Formula, Case, Method, Remark, s-like net spin within the atom's PAW radius [electrons], p component of the local spin magnetization in the PAW sphere [electrons], Local d spin magnetization in the PAW sphere [electrons]
"In-Ga-Zn oxide (amorphous, 4:2:3 metal atomic ratio)", "In atom (neighbours O at 2.08, 2.11, 2.12, 2.19 and 2.19 Å; nearest metal Ga at 2.97 Å; 2.96 Å from the defect) at an O vacancy (charge +1; the missing O was bonded to 1 In and 2 Ga; nearest metals Ga at 1.8 Å, In at 1.9 Å, Ga at 2.9 Å, In at 3.0 Å and Zn at 3.3 Å)", r2SCAN meta-GGA, a learned potential made the glass; this form is never the stable one in HSE06, -0.002, -0.003, 0.000
amorphous In-Ga-Zn oxide (In:Ga:Zn = 5:1:6), "In atom (neighbours O at 2.13, 2.15, 2.15, 2.22, 2.24 and 2.26 Å; nearest metal Zn at 2.97 Å; 4.42 Å from the defect) at interstitial H (charge 0; as H on metal; nearest metals Zn at 1.7 Å, In at 2.3 Å, In at 2.5 Å, In at 3.1 Å and Zn at 3.2 Å)", r2SCAN meta-GGA, a learned potential made the glass; the structure isn't a minimum in HSE06; this form is never the stable one in HSE06, -0.001, 0.000, 0.001
InGaZnO4 in the amorphous phase, "Ga atom (neighbours O at 1.82, 1.85, 1.86 and 1.93 Å; nearest metal Zn at 2.88 Å; 4.16 Å from the defect) at an O vacancy (charge +1; the missing O was bonded to 2 In and 1 Ga; nearest metals Ga at 1.9 Å, In at 2.1 Å, In at 3.0 Å, Ga at 3.7 Å and Ga at 3.7 Å)", r2SCAN meta-GGA, a learned potential made the glass; it may ionize in a larger cell; this form is never the stable one in HSE06, 0.008, 0.006, 0.001
Ga2O3 in the amorphous phase, "Ga atom (neighbours O at 1.91, 1.94, 1.94, 2.00 and 2.08 Å; nearest metal Ga at 2.84 Å; 5.34 Å from the defect) at interstitial H (charge 0; as a hydroxyl; nearest metals Ga at 2.2 Å, Ga at 2.6 Å, Ga at 2.7 Å, Ga at 2.7 Å and Ga at 2.7 Å)", LAK on r2SCAN geometries, a learned potential made the glass; this form is never the stable one in HSE06, 0.004, 0.003, 0.001